Computed values

rhombohedral vanadium sulfide (V3S2) [R32]
functional: PET-OMat-S (machine-learned potential)
C44: 65.96 GPa
ν_VRH: 0.340
isotropic aggregate VP: 6.340 km s⁻¹
aggregate shear-wave velocity VS: 3.122 km s⁻¹
Debye temperature from elastic constants: 429.1 K

half-Heusler TiNiGe [F-43m]
functional: rSCAN
C44: 104.2 GPa
ν_VRH: 0.255
isotropic aggregate VP: 6.535 km s⁻¹
aggregate shear-wave velocity VS: 3.746 km s⁻¹
Debye temperature from elastic constants: 505.5 K

B2 YAu [Pm-3m]
functional: PBEsol
C44: 37.60 GPa
ν_VRH: 0.348
isotropic aggregate VP: 3.627 km s⁻¹
aggregate shear-wave velocity VS: 1.752 km s⁻¹
Debye temperature from elastic constants: 208.3 K

In3NAs2 [I-4m2]
functional: PBEsol
C44: 33.76 GPa
ν_VRH: 0.332
Vickers hardness (empirical model): 4.119 GPa
isotropic aggregate VP: 4.235 km s⁻¹
aggregate shear-wave velocity VS: 2.124 km s⁻¹
Debye temperature from elastic constants: 248.4 K

titanium nitride, pressurized to 7.5 GPa
functional: PBEsol
C44: 178.5 GPa
ν_VRH: 0.232
isotropic aggregate VP: 10.50 km s⁻¹
aggregate shear-wave velocity VS: 6.205 km s⁻¹
Debye temperature from elastic constants: 981.2 K
measured: TiN (Fm-3m) at ambient pressure: Poisson's ratio = 0.25, longitudinal speed of sound = 9.4 km/s (Brillouin scattering), transverse speed of sound = 5.72 km/s (Brillouin scattering); TiN (cubic, Fm-3m) at ambient pressure: C44 = 163 GPa; TiN (rock-salt (B1), Fm-3m) at ambient pressure: Debye temperature = 636 K

tetragonal Ag2YB2C [I4/mmm]
functional: PET-OMat-S (machine-learned potential)
C44: 19.37 GPa
ν_VRH: 0.403
isotropic aggregate VP: 4.921 km s⁻¹
aggregate shear-wave velocity VS: 1.981 km s⁻¹
Debye temperature from elastic constants: 278.4 K

rhombohedral ordered Ge0.5Sn0.5S0.5Se0.5 [R3m]
functional: PET-OMAD-S (machine-learned potential)
C44: 38.46 GPa
ν_VRH: 0.262
isotropic aggregate VP: 3.813 km s⁻¹
aggregate shear-wave velocity VS: 2.167 km s⁻¹
Debye temperature from elastic constants: 253.0 K

cubic RuRhAgAl intermetallic [F-43m]
functional: PBEsol
C44: 116.4 GPa
ν_VRH: 0.352
isotropic aggregate VP: 5.460 km s⁻¹
aggregate shear-wave velocity VS: 2.610 km s⁻¹
Debye temperature from elastic constants: 360.7 K

tetragonal ordered In0.75Al0.25Sb [P-4m2]
functional: PET-OMAD-S (machine-learned potential)
C44: 28.55 GPa
ν_VRH: 0.288
Vickers hardness (empirical model): 3.211 GPa
isotropic aggregate VP: 3.640 km s⁻¹
aggregate shear-wave velocity VS: 1.988 km s⁻¹
Debye temperature from elastic constants: 205.5 K

LaLiSi [P63/mmc]
functional: PET-OMAD-S (machine-learned potential)
C44: 37.65 GPa
ν_VRH: 0.244
isotropic aggregate VP: 4.684 km s⁻¹
aggregate shear-wave velocity VS: 2.725 km s⁻¹
Debye temperature from elastic constants: 322.0 K

MoTaW2 [P4/mmm]
functional: PET-OMat-S (machine-learned potential)
C44: 84.29 GPa
ν_VRH: 0.332
isotropic aggregate VP: 4.888 km s⁻¹
aggregate shear-wave velocity VS: 2.451 km s⁻¹
Debye temperature from elastic constants: 321.4 K

ZrWSi [P3m1]
functional: PET-OMat-S (machine-learned potential)
C44: 80.78 GPa
ν_VRH: 0.358
isotropic aggregate VP: 4.700 km s⁻¹
aggregate shear-wave velocity VS: 2.207 km s⁻¹
Debye temperature from elastic constants: 280.5 K

rhombohedral CdCS3 [R-3c]
functional: SevenNet-l3i5 (machine-learned potential)
C44: 6.23 GPa
ν_VRH: 0.417
isotropic aggregate VP: 4.091 km s⁻¹
aggregate shear-wave velocity VS: 1.540 km s⁻¹
Debye temperature from elastic constants: 188.3 K

tetragonal molybdenum tantalum niobium carbide (MoTaNbC3) [I4mm]
functional: MACE-MPA-0 (machine-learned potential)
C44: 149.8 GPa
ν_VRH: 0.275
isotropic aggregate VP: 7.669 km s⁻¹
aggregate shear-wave velocity VS: 4.274 km s⁻¹
Debye temperature from elastic constants: 634.9 K

ZrCoAs [F-43m]
functional: LDA
C44: 86.12 GPa
ν_VRH: 0.277
isotropic aggregate VP: 6.149 km s⁻¹
aggregate shear-wave velocity VS: 3.414 km s⁻¹
Debye temperature from elastic constants: 453.0 K

half-Heusler NiZrGe
functional: PBEsol
C44: 85.53 GPa
ν_VRH: 0.261
isotropic aggregate VP: 5.972 km s⁻¹
aggregate shear-wave velocity VS: 3.394 km s⁻¹
Debye temperature from elastic constants: 441.8 K